Computed values

formula & case & method & remark & log10 of the equilibrium fractional coverage of the molecular (non-dissociated) precursor state at 250 °C, ignoring its reactions \\
\hline
methylated a-SiO2 slab modeling SiOCH, bearing 2.8 Si-CH3 groups and 1.4 OH groups per nm² & tricarbonyl(cycloheptatriene)molybdenum adsorbed, 1.45 nm² cell, gas at 10 Pa & transition-state theory on r²SCAN+rVV10 & not checked against measurements; one patch of a glass that a learned potential made; the slab may have a lower form & -7.5 \\